Simulation summary

formula, symmetry, system, method, remark, result, expt.
Zn2Be8Se7S3, P2, -, r²SCAN+rVV10, -, shear modulus 53 GPa; Young's modulus 131 GPa, -
SnInNi3S2, P2/m, -, r²SCAN, -, bulk modulus 84 GPa, -
Ba3O8, I4/mmm, -, r²SCAN, -, elongation of the equilibrium shape 1; flatness of the equilibrium shape 1.91; share of the equilibrium shape on its main form of face 51 %; mean surface energy of the equilibrium shape 0.30 J/m²; formation energy of a 5 nm particle -1.611 eV per atom, -
Zr7C2N6, P4332, -, PBEsol, -, bulk modulus 226 GPa, -
YAlO3, P63cm, -, "r²SCAN, of the electrons alone, at long wavelengths", -, birefringence 0.043; refractive index 1.881, "YAlO3 (Pnma): size of the birefringence = 0.017 (single crystal, at 589 nm), refractive index = 1.95 (single crystal, at 370 nm, Ce-activated)"
Th3C4As, I-42m, (0 0 1) face, r²SCAN+rVV10, -, surface energy 0.91 J/m2, -
ZnPt2Hf, Pmmn, -, r²SCAN, -, bulk modulus 199 GPa, -
Al2Pd, R3, spin-unpolarized, r²SCAN, -, volume 16.2 Å³/atom, -
SnNbTa3, P4/nmm, -, r²SCAN, -, shear modulus 58 GPa; Young's modulus 155 GPa, -
CuHfF7, P21, (001) surface, "HSE06, as a correction to r²SCAN+rVV10", -, ionisation energy by HSE06 12.31 eV; electron affinity by HSE06 at the most stable face 8.72 eV, -
CdAgSb2Se3S2, R3m, (0001) face, r²SCAN+rVV10, -, surface energy 0.22 J/m2, -
VNiNaO4, R-3, -, r²SCAN+U, -, density 3.46 g/cm³; energy above competing phases 1 meV/atom, -
Mo6KN9, P-62m, -, r²SCAN, -, density 5.88 g/cm³; energy above competing phases 134 meV/atom; cohesive energy 5.27 eV/atom; states at Fermi level 0.41 per eV per atom, -
ordered BeSiSb0.5As1.5, C2, H interstitial, "r²SCAN, against HSE06's band edges", -, "defect's donor level, below the conduction-band bottom 0.86 eV; defect's acceptor level, above the valence-band top 0.54 eV; defect's deepest level, from the nearer band edge 0.54 eV; formation energy of interstitial H⁺ at the valence-band top 1.47 eV", -
Hg2Pd2Ba, I4/mmm, -, r²SCAN, -, formation energy -0.49 eV/atom, -
Ta3IrIn3Bi8SbO28, P1, (1 0 1) face, r²SCAN, may be polar, surface energy 0.93 J/m2, -